Computed values

Task: estimate the PBEsol+DMFT result for a HfVO4(010) slab [P2/c] (5.1 Å thick film).
Answer: largest lasting magnetic moment of any d shell in the paramagnetic regime 0.976 Bohr magnetons and largest instantaneous d-shell moment m_inst 1.553 Bohr magnetons

Q: What does DFT (r2SCAN) give for Ba2Cu3AuP8 [C2]?
A: The density is 4.998 g cm⁻³, the mean nearest-neighbour (NN) spacing is 2.368 Å, the lattice parameter a is 6.327 Å, the cell length b is 22.11 Å, the lattice constant c is 5.304 Å and the ∠(a, c) of the conventional cell is 125.4 °.

Task: estimate the DFT-PBEsol result for a Rb2NaMnH6(11-20) slab [P-3m1] (8.9 Å thick film).
Answer: WF 2.09 eV

Q: What does r²SCAN+rVV10 give for the (100) surface of Cd5SSe4 [I-4m2] (6.4 Å film)?
A: The electron affinity χ is 4.02 eV.

Q: What does MACE-MPA-0 (machine-learned potential) give for MgCdZn2SeS3 [Cm]?
A: The polycrystalline transverse sound velocity is 2.359 km/s and the elastic-constant Debye temperature T_D is 275.6 K.

Task: estimate the PET-OMAD-S (machine-learned potential) result for BaSr2In3Sn3H3 [R3].
Answer: B_0 36 GPa

Task: estimate the DFT (r2SCAN) result for PdAu3Cu4Sn4 [I4mm].
Answer: ΔH_f -0.10 eV atom⁻¹

Task: estimate the DFT (r2SCAN) result for a CaZn2Sb2(010) slab [Amm2] (12.9 Å thick film) (remark: doubtful: it includes the strain energy of another functional's geometry).
Answer: γ_surf 0.51 J/m2

Q: What does DFT-PBEsol give for the neutral point defect P_As in Al3PAsSb [C222] (72-atom cell, chemical potentials of the pure elements)?
A: The E_f is -0.19 eV.

Q: What does HISS give for a HfAlC2(110) slab [P4/mmm] (11.3 Å thick film)?
A: The WF is 4.61 eV.

Q: What does DFT (r2SCAN) give for a neutral Li interstitial in NaLa2IrO6 [P21/c] (40-atom cell, from the pure elements)?
A: The E_f is -1.28 eV.

Task: estimate the mBEEF result for the (11-20) surface of YTlGeBr6 [P312] (3.6 Å film) (remark: doubtful: the cell's symmetry or starting geometry may have kept it from a lower structure).
Answer: electron affinity χ 4.02 eV

Q: What does DFT-PBEsol give for CoCuO3 [R-3]?
A: The second-order elastic constant C33 is 279.6 GPa, the second-order elastic constant C44 is 42.25 GPa, the polycrystalline Poisson's ratio ν (Hill average) is 0.377, the polycrystalline longitudinal sound velocity is 6.889 km/s, the polycrystalline transverse sound velocity is 3.064 km/s and the elastic-constant Debye temperature T_D is 496.2 K.

Q: What does hybrid DFT (HSE06) give for the point defect Zn_Mg (site 1 of 2) in Mg3In2Ge3N8 [P-4] (1-in-6 replacement)?
A: The theoretical largest spacing between adjacent energy levels near the Fermi level is 2.579 eV and the theoretical highest occupied to lowest unoccupied eigenvalue gap is 2.579 eV.

Q: What does DFT-PBEsol give for the neutral point defect Al_Ga (site 1 of 3) in Sc2Ga3Al3N8 [Pm] (32-atom supercell)?
A: The theoretical largest spacing between adjacent energy levels near the Fermi level is 2.815 eV and the theoretical highest occupied to lowest unoccupied eigenvalue gap is 2.815 eV.

Task: estimate the DFT (r2SCAN) result for the neutral point defect Va_Pt in Pt2Pd [I4/mmm] (27-atom supercell).
Answer: average nearest-neighbor outward relaxation at the defect site -0.058 Å and displacement d_max of the most displaced host atom 0.077 Å